DFT results

compound & system & theory & remark & result \\
\hline
reaction of adsorbed N,N'-dimethylacetamidinate with adsorbed CH$_3$OH to give adsorbed N,N'-dimethylacetamidine and adsorbed CH$_3$O on Ru(10$\bar{1}$1) & HMe-amd: N,N'-dimethylacetamidine, Me-amd: N,N'-dimethylacetamidinate & RPBE//rev-vdW-DF2 & not checked against measurements & energy change of the surface reaction, each species adsorbed on its own -0.32 eV \\
the reaction TaNCl* → TaCl* + N* on N-terminated ε-TaN(10-11) & - & RPBE//rev-vdW-DF2 & this method puts whole depositions too far uphill & energy change of the surface reaction, each species adsorbed on its own 0.86 eV \\
WHBr(a) → WH(a) + Br(a) on the W(110) facet & - & optB88-vdW//rev-vdW-DF2 & this method puts whole depositions too far uphill & energy change of the surface reaction, each species adsorbed on its own 0.31 eV \\
AlN(0001), with NH2 on three in four of the top Al atoms and NH3 on the rest & reaction N-H* + HfCp(NMe2)3 → N-Hf(NMe2)3* + CpH (HfCp(NMe2)3 = (cyclopentadienyl)tris(dimethylamido)hafnium), 1.00 nm² cell & rev-vdW-DF2//r²SCAN+rVV10 & not checked against measurements; the polar slab has an unscreened field & reaction energy from the separated reactants to the separated products, with the surface annealed 0.57 eV \\
bare Mo(110) surface & reaction Ru(chd)(CO)3 → Ru(chd)(CO)2* + CO* (Ru(chd)(CO)3 = tricarbonyl(1,3-cyclohexadiene)ruthenium), surface cell area 1.12 nm² & RPBE//r²SCAN+rVV10 & not checked against measurements & reaction energy from the separated reactants to the adsorbed products -2.54 eV \\
surface decomposition of PCH$_3$* to CH$_3$* + P* on the Al termination of θ-CuAl$_2$(001) & - & optB88-vdW//rev-vdW-DF2 & not checked against measurements & energy change of the surface reaction, each species adsorbed on its own -0.54 eV \\
surface reaction CHC(ads) → CH(ads) + C(ads) on Si-terminated C49-TiSi$_2$(021) (indexed with a < c < b) & - & rev-vdW-DF2 & not checked against measurements & energy change of the surface reaction, each species adsorbed on its own -0.67 eV \\
CH$_3$C(CH$_2$)NC* → CH$_3$C(CH$_2$)N* + C* on Ni/Si-terminated NiSi(111) & - & r²SCAN+rVV10//rev-vdW-DF2 & not checked against measurements; the surface itself rearranges & energy change of the surface reaction, each species adsorbed on its own -0.42 eV \\
OH-terminated a-MoO$_3$ (4.1 OH/nm²) as a model for molybdenum native oxide & reaction O-H* + HfCp2Me2 → O-Hf(C5H5)Me2* + CpH (HfCp2Me2 = bis(cyclopentadienyl)dimethylhafnium), surface cell area 1.46 nm² & rev-vdW-DF2//r²SCAN+rVV10 & not checked against measurements; one patch of a glass that a learned potential made & reaction energy from the separated reactants to the separated products -0.66 eV \\
OH-terminated amorphous HfO$_2$ (6.7 OH nm⁻²) & reaction O-[C6H11]* + MoCl5 → O-MoCl4* + [C6H11]Cl at a full inhibitor layer of 3-hexyne (bound by hexyne + H* → C6H11*; 2.5 per nm²), surface cell area 1.19 nm² & HSE06-D3(BJ)//r²SCAN+rVV10 & not checked against measurements; one patch of a glass that a learned potential made & reaction energy from the separated reactants to the adsorbed products -1.54 eV \\
dimer-reconstructed Si(100)-(2×1) surface with each dimer atom capped by one F & etch step (*Ge)SiF3 → *GeF + SiF2(g) (SiF2 leaving; once the site has reacted with 2 F2; Ge in place of two of the site's Si neighbours), 1.18 nm² supercell & r²SCAN+rVV10 & this method missed its lab check on desorption; other bonds change too & energy change of reaction through to fully separated products 3.50 eV \\
a-Si$_3$N$_4$ surface bearing 4.3 NH$_2$ groups and 4.3 NH groups per nm² & reaction NH2* + butanal → N=C4H8* + H2O, surface cell area 1.16 nm² & r²SCAN+rVV10 & not checked against measurements; its edge-sharing tetrahedra may be unusually reactive; one patch of a glass that a learned potential made; the slab has a lower form & reaction energy from the separated reactants to the adsorbed products -0.48 eV; reaction energy from the separated reactants to the separated products 0.12 eV; desorption energy of the gaseous by-product 0.61 eV \\
the reaction SiFI2* → SiI2* + F* on Si-terminated Mo3Si(110) & - & rev-vdW-DF2 & not checked against measurements & energy change of the surface reaction, each species adsorbed on its own 0.38 eV \\
amorphous Y2O3 & reaction Y-O + H2O → Y-OH + H-O of one molecule with one Y-O bond, at one 2.49 Å bond picked as typical, with the attacked Y bonded to 5 O, and the leaving O to 4 Y at angles of 102°, 114° and 115° to the bond & r²SCAN+rVV10 & this method missed its lab check on reaction energies; a learned potential made the glass; other bonds change too; the search is unsure in glasses with a metal; the molecule falls apart with no barrier; the attacked bond doesn't fully break & energy of reaction from the separated gas molecule and glass, negative when energetically favored 0.53 eV \\
clean GaAs(111)B(2×2) slab & reaction In(CH3)3(g) → In(CH3)2* + CH3* (dissociative adsorption) at two atoms of one trimer (bare As and bare As), 1.66 nm² supercell & rev-vdW-DF2//r²SCAN+rVV10 & not checked against measurements; other bonds change too & product energy referenced to the separated reactants 0.09 eV \\
CH$_2$CH(CH$_2$)O(a) → CH$_2$CH(CH)O(a) + H(a) on the Rh(211) facet & - & rev-vdW-DF2 & not checked against measurements & energy change of the surface reaction, each species adsorbed on its own -0.40 eV \\
(0001) surface of fluorinated α-Al$_2$O$_3$, 15.3 F atoms/nm² & ligand transfer F* + BCl3 → Cl* + BFCl2, which hands Cl to a top Al atom (originally bonded to 3 O and 3 F), 1.37 nm² supercell & HSE06-D3(BJ)//r²SCAN+rVV10 & not checked against measurements; a surface atom is also pulled from its site & reaction energy with products still adsorbed, relative to the separated reactants 1.72 eV \\
release of N,N'-dimethylacetamidinate from adsorbed Al(Me-amd)(CH$_3$) as Me-amd*, leaving Al(CH$_3$)*, on Al/Co-terminated CoAl(110) & Me-amd: N,N'-dimethylacetamidinate & r²SCAN+rVV10//rev-vdW-DF2 & this method puts whole depositions too far uphill; the slab's lower magnetic state isn't used & energy change of the surface reaction, each species adsorbed on its own -0.34 eV \\
reaction Rh(cyclo[CCHCHCHCH])* → Rh* + cyclo[CCHCHCHCH]* on Si-terminated MnP-type RhSi(011) (axes b < a < c) & - & optB88-vdW//rev-vdW-DF2 & this method puts whole depositions too far uphill & energy change of the surface reaction, each species adsorbed on its own 1.08 eV \\
reaction SiBr3* → SiBr2* + Br* on Si-terminated ZrSi2(021) (axes c < a < b) & - & RPBE//rev-vdW-DF2 & not checked against measurements & energy change of the surface reaction, each species adsorbed on its own -0.80 eV \\
the reaction Al(CH3CH(CH3)O)(N(CH3)2)* → Al(CH3CH(CH3)O)* + N(CH3)2* on Al-terminated γ-TiAl(110) & - & RPBE//rev-vdW-DF2 & this method puts whole depositions too far uphill & energy change of the surface reaction, each species adsorbed on its own 0.44 eV \\
hydroxylated m-ZrO$_2$($\bar{1}$11), bridging OH coverage 4.5 nm⁻² & reaction [C4H10O3P]H* + MoO2Cl2 → [C4H10O3P]MoO2Cl* + HCl at a full inhibitor layer of butylphosphonic acid (bound by BuPO3H2 + OH* → PC4H10O3* + H2O; 4.5 per nm²), surface cell area 1.33 nm² & ωB97M-V//r²SCAN+rVV10 & not checked against measurements; a chelated product may be lower; the reference layer relaxed to a lower form; the separated products may be too high & reaction energy from the separated reactants to the separated products 0.17 eV \\
reaction Ni(tmeda)Cl2* + SiI3* → Ni(tmeda)Cl* + SiClI3* on Si-terminated NiSi2(111) & tmeda: tetramethylethylenediamine & rev-vdW-DF2 & this method puts whole depositions too far uphill & energy change of the surface reaction, each species adsorbed on its own -0.54 eV \\
the reaction AlH2(CH2CHCH2)* → AlH(CH2CHCH2)* + H* on Al/Ni-terminated NiAl(110) & - & RPBE//rev-vdW-DF2 & this method puts whole depositions too far uphill & energy change of the surface reaction, each species adsorbed on its own -0.21 eV \\
reaction N2* → 2 N* on Ni-terminated δ-Ni2Si(100) (axes b < a < c) & - & optB88-vdW//rev-vdW-DF2 & not checked against measurements & energy change of the surface reaction, each species adsorbed on its own 1.13 eV \\
*RuO$_3$ → *RuO$_2$ + *O on RuAl(100) (Al-terminated) & - & rev-vdW-DF2 & this method puts whole depositions too far uphill & energy change of the surface reaction, each species adsorbed on its own -0.87 eV \\
amorphous porous organosilicate (SiCOH) with a 2:3 molar ratio of methyl groups to silicon (Si$_{27}$C$_{18}$O$_{45}$H$_{54}$ structural model) & reaction Si-O + HF → Si-F + H-O of one molecule with one Si-O bond, 3 typical bonds, averaged & r²SCAN+rVV10 & this method missed its lab check on reaction energies; the glass is a bond-switching model & energy of reaction from the separated gas molecule and glass, negative when energetically favored -0.31 eV \\
OH-terminated amorphous SiO$_2$ (4.1 OH nm⁻²) & reaction MoF6 → MoF5* + F* at a full inhibitor layer of butylphosphonic acid (bound by BuPO3H2 + OH* → PC4H10O3* + H2O; 3.4 per nm²), less one molecule per cell,, surface cell area 1.45 nm² & r²SCAN+rVV10 & not checked against measurements; one patch of a glass that a learned potential made; the slab has a lower form & reaction energy from the separated reactants to the adsorbed products -0.26 eV \\
CH$_3$C(C)(CH$_2$)NH$_2$* → CH$_3$C(C)NH$_2$* + CH$_2$* on Co(0001) & - & rev-vdW-DF2 & not checked against measurements & energy change of the surface reaction, each species adsorbed on its own -0.16 eV \\
OH-terminated amorphous TiO$_2$ (4.1 OH nm⁻²) & reaction O-H* + HfCp(OMe)3 → O-Hf(C5H5)(OMe)2* + MeOH (HfCp(OMe)3 = (cyclopentadienyl)trimethoxohafnium), surface cell area 1.46 nm² & optB88-vdW//r²SCAN+rVV10 & not checked against measurements; one patch of a glass that a learned potential made & reaction energy from the separated reactants to the adsorbed products -2.40 eV; reaction energy from the separated reactants to the separated products -1.14 eV; desorption energy of the gaseous by-product 1.26 eV \\
TiN(111), with a full layer of O in the places of the next N, and H on one O in three & reaction O-H* + Mo(cht)(CO)3 → O-Mo(CO)3(cht·H)* (Mo(cht)(CO)3 = tricarbonyl(cycloheptatriene)molybdenum), 0.93 nm² cell & optB88-vdW//r²SCAN+rVV10 & not checked against measurements; a structure isn't fully relaxed & reaction energy with the products still adsorbed and the surface annealed, referenced to the separated reactants -0.74 eV \\
amorphous-phase Si$_4$O$_5$N$_2$ & reaction Si-O + HF → Si-F + H-O of one molecule with one Si-O bond, 3 typical bonds, averaged & rev-vdW-DF2 on r²SCAN+rVV10 geometries & the same calculation in r2SCAN+rVV10 missed its lab check on reaction energies; a learned potential made the glass; at some sites the attacked bond doesn't fully break & energy of reaction from the separated gas molecule and glass, negative when energetically favored 0.42 eV \\